Simulation summary

InGaZnO₄ quenched into the amorphous state at 3 K ps⁻¹, O atom (bonded to 3 In and 1 Ga; 3.73 Å from the defect) at interstitial H (charge -1; as a hydroxyl; nearest metals Ga at 2.4 Å, In at 2.4 Å, Zn at 2.4 Å, In at 2.7 Å and Ga at 3.4 Å) by LAK on r2SCAN geometries (remark: such values missed their lab check; a learned potential made the glass; metals trap two of the electrons, and in HSE06 such forms are almost never as stable as charge +1; includes a lasting rearrangement of the glass) -> C_Q (e²qQ/h) of ¹⁷O 2.69 MHz